DFT results

[LAK] NbCrN (P4/nmm), Cu substituting for Cr, under -1.2% of biaxial strain in the (001) plane, 12.5% Cu: DOS near EF (about ±0.4 eV) = 0.409 states/eV per atom